First-principles data

PBE gives Ca2Mg2OF6 [Pmmn] (remark: doubtful: it includes the strain energy of another functional's geometry) a Mg4OF6–Ca4OF6 mixing energy (P42/nmc endmembers as reference) of 33.63 meV/atom.